Computed values

Within HSE06 hybrid DFT, monoclinic CdZnAu4Si2Se8 [Pm] is found to have a formation energy of -0.35 eV atom⁻¹.

hexagonal Hf3Zr3Ge2P [P-62m] was studied in r2SCAN meta-GGA, where its formation energy equals -0.94 eV atom⁻¹.

LuAgSn [P63mc] was studied in SOGGA (remark: doubtful: it includes the strain energy of another functional's geometry), where its formation energy equals -0.58 eV atom⁻¹.

ZrNbN [P4/nmm] was studied in r2SCAN+rVV10, where its formation energy equals -1.32 eV atom⁻¹.